Computed values

1. CdSnTe<sub>2</sub> (Cmmm), shear strain of +3% between the [010] and [001] directions: PBE mean nearest-neighbor separation 3.082 Å, smallest first-neighbour distance of cadmium 3.039 Å, largest Cd–ligand distance in the first coordination shell 3.125 Å
2. HfPtS<sub>2</sub>Se<sub>2</sub> (Pm): LDA reciprocal of the direction-averaged inverse hole effective mass 0.610 m_e
3. CdHgTe<sub>2</sub> (Pmc2<sub>1</sub>), uniaxially strained by +3.6% along [100]: r2SCAN volume per atom 35.8 A^3/atom
4. FeTaSe<sub>4</sub>, free-standing 2D crystal, uniaxial Δa/a<sub>0</sub> = +3.6% at fixed transverse dimensions, with a the shortest lattice vector: PBE work function φ 4.85 eV